Calculated properties

tetragonal Ga₂Rh₂Mg [#127] | DFT (r2SCAN) | energy width ΔE of the hyperbolic window: 0.00 eV | average interband contribution to Im(ε) in the 800–2500 nm range: 24
Sc2HfRh4Zn [R-3m] | DFT (r2SCAN) | energy width ΔE of the hyperbolic window: 0.00 eV | average interband contribution to Im(ε) in the 800–2500 nm range: 44
Zr2IrSi [Amm2] | DFT (r2SCAN) | energy width ΔE of the hyperbolic window: 0.00 eV | average interband contribution to Im(ε) in the 800–2500 nm range: 36
tetragonal Os₂ErSi₂ [#139] | DFT (r2SCAN) | energy width ΔE of the hyperbolic window: 0.00 eV | average interband contribution to Im(ε) in the 800–2500 nm range: 26
trigonal In₂Pd₃Sc [#164] | DFT (r2SCAN) | energy width ΔE of the hyperbolic window: 0.00 eV | average interband contribution to Im(ε) in the 800–2500 nm range: 30
monoclinic Ag₃Pt₅ [#12] | DFT (r2SCAN) | energy width ΔE of the hyperbolic window: 0.00 eV | average interband contribution to Im(ε) in the 800–2500 nm range: 57
Ca3Ni3Si2 [Pnma] | DFT (r2SCAN) | energy width ΔE of the hyperbolic window: 0.00 eV | average interband contribution to Im(ε) in the 800–2500 nm range: 36
tetragonal Ag₂K₂CsCl₇ [#139] | r2SCAN+rVV10 | energy width ΔE of the hyperbolic window: 0.32 eV | average interband contribution to Im(ε) in the 800–2500 nm range: 6.8
monoclinic InZn₂Sr₂ [#15] | DFT (r2SCAN) | energy width ΔE of the hyperbolic window: 0.00 eV | average interband contribution to Im(ε) in the 800–2500 nm range: 45
Ca2Pt3CuSi4 [P-4m2] | DFT (r2SCAN) | energy width ΔE of the hyperbolic window: 0.00 eV | average interband contribution to Im(ε) in the 800–2500 nm range: 41
rhombohedral Zr₈C₃ON₃ [#166] | DFT (r2SCAN) | energy width ΔE of the hyperbolic window: 0.00 eV | average interband contribution to Im(ε) in the 800–2500 nm range: 30
monoclinic AuRhCa₄ [#15] | DFT (r2SCAN) | energy width ΔE of the hyperbolic window: 0.00 eV | average interband contribution to Im(ε) in the 800–2500 nm range: 33